First-principles data

crystal; system; theory; a [Å]
zinc blende AlN doped with 12.5% Sc on the cation sites; zero external stress, random alloy modelled by one Al₄₂Sc₆N₄₈ SQS; r2SCAN+rVV10; 4.428